Q: What does DFT (PBEsol) give for a Fe_i center in GaN (gallium nitride) (charge +1, 3 unpaired electrons)?
A: The distance from Fe to Ga (the 4th to 6th nearest Ga) is 2.48 Å, the stretching force constant between Fe and Ga (the 4th to 6th nearest Ga) is 4.3 eV/Å², the distance from Fe to N (the 4th to 6th nearest N) is 2.55 Å and the stretching force constant between Fe and N (the 4th to 6th nearest N) is 1.0 eV/Å².